Computed values

Na2AgBi3ZrS8 in C2/m by mBEEF (remark: doubtful: it includes the strain energy of another functional's geometry) → mixing energy relative to Ag3Bi3ZrS8 and Na3Bi3ZrS8 in the R-3m structure -0.660 meV per atom
NaAg2Bi3ZrS8 in C2/m by r2SCAN+rVV10 (remark: doubtful: it includes the strain energy of another functional's geometry) → mixing energy relative to Ag3Bi3ZrS8 and Na3Bi3ZrS8 in the R-3m structure 4.456 meV per atom